Simulation summary

With DFT-r2SCAN, we obtain for the (303̄1) facet of CsK₃ (space group No. 194) (remark: perhaps lowered by a distortion) a specific surface energy of 0.09 J/m2. Calculations on the (011) facet of NaTaTe₂ (space group No. 11) with r²SCAN+rVV10 (remark: perhaps lowered by a distortion) yield a specific surface energy of 0.52 J/m2.